DFT results

When cubic lanthanum dihydride (+1% biaxial strain in the (001) plane) is calculated with SevenNet-0 (machine-learned potential) (remark: without LO-TO splitting), the top zone-centre optical mode is 668 1/cm. In experiments on CdSe (wurtzite, P63mc), the zone-centre TO phonon is 169.1 cm⁻¹ (A1, Raman). When NaCl-type cadmium(II) selenide is calculated with DFT (PBEsol) (remark: without LO-TO splitting), the top zone-centre optical mode is 99 1/cm. When CsSnAs [P63mc] is calculated with PET-MAD-S 1.6 (machine-learned potential) (remark: without LO-TO splitting), the top zone-centre optical mode is 188 1/cm. We ran PET-OMat-S (machine-learned potential) on VGeSi [P4/nmm] (remark: without LO-TO splitting) and found that its top zone-centre optical mode is 345 1/cm.